Within vdW-DF-cx, ZrSnTe4 (P-3m1, #164) is found to have a density of electronic states g(E) within roughly 0.2 eV on either side of the Fermi level of 0.330 states/eV per atom.
Within rev-vdW-DF2, beta-SiBr4 (uniaxially strained by -0.75% along [001]) (remark: doubtful) is found to have a direction-averaged hole mass m_h (harmonic mean) of 2.893 m0.
In3PAs2 (I-4m2, #119) was studied in LAK, where its direction-averaged hole mass m_h (harmonic mean) equals 0.104 m0.
Mg8S7Se (P3m1, #156) (+1% strain along the [0001] axis, no transverse cell relaxation) was studied in HSE06@PBE, where its calculated lowest direct band-gap energy E_dir equals 3.637 eV.